Simulation summary

| Crystal | Symmetry | Theory | Result |
|---|---|---|---|
| PbPr2Sc2O7 | No. 139 | DFT-PBEsol | cell volume per atom 13.7 Å^3/atom |
| Ni7Pt2 | No. 189 | PBEsol+DMFT | highest long-lived on-site d-electron moment in the paramagnetic (PM) phase 0.371 μ_B; maximum equal-time d-shell moment 1.057 μ_B; mass enhancement factor 2.109 |